Relaxed structures from a DFT study of an O vacancy holding one H in amorphous In-Ga-Mg oxide (In:Ga:Mg = 1:1:1)

They can include metastable forms and reference structures, such as a clean host or a free molecule. Learned potentials proposed many of the starting structures, and made any amorphous part.

A periodic cell (Ga22HIn22Mg22O87, charge +1), relaxed in HSE06:
154
Lattice="12.4219 0 0 0 12.4219 0 0 0 12.4219" pbc="T T T"
Ga 12.198 7.123 0.095
O 1.207 8.396 0.073
Mg 9.749 9.079 0.115
In 1.693 1.113 0.2
O 3.388 6.892 0.336
O 0.62 5.524 0.446
Mg 10.564 0.34 0.479
O 9.506 2.198 0.502
Ga 8.905 3.866 0.535
O 11.089 10.652 0.598
O 7.943 9.569 0.723
O 6.148 5.869 0.789
Mg 7.18 7.687 0.797
Mg 5.661 3.829 1.067
O 11.048 7.927 1.23
O 5.302 8.478 1.194
O 6.05 11.299 1.204
O 1.386 11.624 1.322
In 5.42 0.813 1.47
Ga 4.763 6.75 1.642
Mg 9.691 6.548 1.751
Mg 2.251 7.946 1.772
O 11.965 3.348 2.139
O 1.946 1.73 2.205
O 8.667 4.651 2.193
Ga 7.496 10.627 2.207
Mg 4.828 10.058 2.321
Mg 0.52 5.092 2.357
O 4.902 2.639 2.464
O 11.053 0.235 2.641
O 2.475 4.605 2.561
O 7.255 0.815 2.684
O 8.118 7.363 2.739
In 11.069 10.544 2.659
O 2.873 9.639 2.799
Ga 2.351 11.435 2.828
Ga 3.112 2.945 2.941
H 5.364 5.146 2.851
O 11.105 5.886 3.049
O 4.12 12.085 3.027
O 1.189 6.921 3.12
O 3.769 7.113 3.116
O 9.054 10.888 3.059
In 0.194 1.456 3.283
In 7.001 5.702 3.307
In 10.369 3.894 3.357
Mg 9.242 0.35 3.502
O 6.406 9.85 3.497
Ga 7.237 2.294 3.702
Ga 11.943 7.391 3.719
O 9.095 2.274 3.88
Ga 2.745 5.744 4.034
O 11.668 9.172 3.996
O 1.418 12.147 4.26
Mg 3.024 8.573 4.432
O 7.041 3.958 4.546
In 7.701 8.581 4.464
O 2.894 2.41 4.709
In 4.12 0.795 4.758
O 11.766 2.479 4.853
O 4.198 4.672 4.982
O 6.508 6.922 5.013
O 6.081 1.623 5.11
O 9.908 4.436 5.358
O 1.43 4.653 5.439
O 2.807 6.983 5.473
O 11.837 7.12 5.627
O 9.312 0.284 5.712
Ga 5.584 3.52 5.688
O 9.091 9.148 5.792
In 9.85 2.356 5.874
Mg 11.037 9.079 6.035
O 3.054 9.783 5.989
In 4.827 6.379 6.161
In 1.612 11.34 6.166
In 7.334 0.382 6.332
Ga 2.874 3.683 6.268
Mg 7.978 4.744 6.315
Ga 10.719 5.794 6.302
O 6.635 10.914 6.407
Mg 0.151 3.243 6.498
O 12.006 10.83 6.47
Mg 4.751 10.679 6.566
O 3.673 12.39 6.553
In 1.225 6.341 6.717
O 9.049 6.265 6.832
O 4.477 2.776 6.971
O 8.096 2.815 6.994
O 6.102 4.824 7.007
Mg 8.122 9.944 7.262
In 10.717 12.145 7.324
O 11.097 1.94 7.482
O 1.716 2.653 7.547
O 11.968 5.101 7.524
O 3.296 5.093 7.573
O 4.443 7.738 7.647
Mg 3.58 1.399 8.065
O 10.688 8.322 8.052
In 2.951 9.236 8.182
O 6.788 0.721 8.269
Ga 9.112 7.341 8.268
O 1.564 7.642 8.259
O 1.887 11.116 8.253
O 9.163 11.246 8.329
O 7.661 8.398 8.383
Ga 4.924 4.188 8.479
O 4.909 10.219 8.503
Ga 7.617 2.372 8.717
Mg 3.305 6.436 9.005
In 5.824 7.998 9.115
Ga 5.82 11.755 9.057
O 11.631 0.171 9.268
Ga 10.899 1.964 9.353
O 3.616 2.983 9.448
O 6.238 3.24 9.546
In 1.619 3.539 9.516
Mg 11.492 5.429 9.467
O 5.16 5.831 9.55
O 9.587 6.033 9.517
Ga 0.648 11.492 9.534
O 4.444 0.39 9.688
Ga 11.148 8.757 9.748
O 9.089 2.069 9.794
O 11.86 3.453 9.965
O 3.258 8.154 10.13
O 1.865 5.565 10.152
O 0.23 9.758 10.164
O 7.051 11.062 10.233
Ga 8.978 11.138 10.169
Mg 1.337 7.726 10.288
O 11.85 7.173 10.627
O 9.744 9.495 10.621
In 4.821 2.226 10.973
O 5.992 8.12 11.149
Mg 3.539 11.789 11.097
O 1.6 11.878 11.063
Mg 5.991 5.222 11.198
Ga 9.113 5.846 11.236
Mg 8.252 1.501 11.611
O 7.832 4.538 11.591
O 9.17 12.236 11.574
O 1.623 3.129 11.699
Ga 4.172 8.345 11.746
O 4.212 10.187 11.831
In 6.341 10.143 11.907
O 4.466 4.123 12.002
In 2.559 5.001 12.097
O 12.094 1.324 12.263
In 11.917 3.372 12.35
O 10.406 4.884 12.297
In 0.594 10.374 12.298
O 3.815 0.883 12.366
O 6.426 2.062 12.403
O 8.853 7.18 12.389
